Simulation summary

Q: What does r²SCAN give for Lu6TeO12 [R-3] (remark: doubtful)?
A: The directional harmonic mean hole mass ⟨1/m<sub>h</sub>*⟩⁻¹ is 2.151 m_e.

Q: What does PBEsol give for LaHfPO<sub>6</sub> [P312, no. 149]?
A: The bulk modulus B<sub>0</sub> is 163 GPa.

Q: What does MACE-MPA-0 (machine-learned potential) give for PtSiCSn [Pmm2]?
A: The ΔH<sub>f</sub> is 0.08 eV/atom.

Q: What does PBEsol+D3 give for β-acetonitrile (C<sub>2</sub>H<sub>3</sub>N) (at a pressure of 1 GPa)?
A: The directional harmonic mean hole mass ⟨1/m<sub>h</sub>*⟩⁻¹ is 1.807 m_e.

Q: What does MACE-MPA-0 (machine-learned potential) give for UCoSb [F-43m, no. 216]?
A: The polycrystalline longitudinal sound velocity is 4.243 km s⁻¹, the transverse elastic wave velocity in the polycrystal is 2.342 km s⁻¹ and the Debye temperature (elastic) is 281.6 K.

Task: estimate the PBEsol result for Cu<sub>8</sub>Pb [I4/mmm, no. 139] (using the Cu<sub>8</sub>Ge cell parameters).
Answer: DOS near E<sub>F</sub> (about ±0.2 eV) 0.283 states/eV per atom

Q: What does PBEsol give for Fe<sub>5</sub>Si<sub>7</sub> [I4mm, no. 107] (-1% (001) biaxial strain)?
A: The mean atomic volume is 12.3 Å^3/atom.

Q: What does rev-vdW-DF2 give for TaAl2 [P6422]?
A: The DOS near E<sub>F</sub> (about ±0.2 eV) is 0.685 states/eV per atom.

Q: What does PBEsol give for ZrRuCoGa [P4<sub>2</sub>/mmc, no. 131]?
A: The calculated energy gap is 0.00 eV.

Q: What does LDA give for Mg<sub>2</sub>Ti<sub>4</sub>CN [P-3m1, no. 164]?
A: The DOS near E<sub>F</sub> (about ±0.2 eV) is 0.746 states/eV per atom.

Task: estimate the N12 result for Zn<sub>4</sub>Sb<sub>2</sub>S [I4/mmm, no. 139].
Answer: DOS near E<sub>F</sub> (about ±0.2 eV) 0.357 states/eV per atom

Task: estimate the PBEsol result for VMnFeGa [F-43m].
Answer: ΔH<sub>f</sub> -0.30 eV/atom